Simulation summary

compound; symmetry; theory; result
FePd6Pt; Fm-3m; r2SCAN meta-GGA; "largest atomic moment 3.63 μB; magnetisation 0.59 T; size of the spin polarisation at Fermi level 67 %; lead of parallel spins over the best other order 49 meV per magnetic atom"
tetragonal Zn2SiO3Se; No. 139; r2SCAN+rVV10; formation energy -1.97 eV/atom